Within MS2, trigonal Si$_{5}$C (No. 164) is found to have a mean density of states in a window of roughly ±0.4 eV centred on E$_{F}$ of 0.051 states/eV per atom. Within HSE, a monoclinic SrRh$_{2}$As$_{2}$(100) slab (No. 14) (slab thickness = 8.4 Å) is found to have a vacuum work function of 4.09 eV. Within GGA-PBEsol, an orthorhombic MnFe$_{2}$Co$_{8}$Ni(010) slab (No. 35) (slab thickness = 10.5 Å) is found to have a surface energy per unit area of 3.20 J m-2. triclinic Cd$_{4}$HfSn$_{3}$O$_{12}$ (No. 2) was studied in r²SCAN, where its formation enthalpy equals -1.96 eV/atom.